We ran HSE06 hybrid DFT on Ca$_4$SbTe$_4$Y (space group No. 87) and found that its computed VBM–CBM gap is 1.3 eV.
We ran r2SCAN+U on Co$_3$La$_4$O$_{12}$W (space group No. 14) and found that its modulus of rigidity (G) is 59 GPa and its Young's modulus E is 155 GPa.